First-principles data

HSE06 gives ordered In<sub>0.25</sub>Ga<sub>0.75</sub>P in P3m1 a calculated E<sub>g</sub> (direct) of 1.669 eV.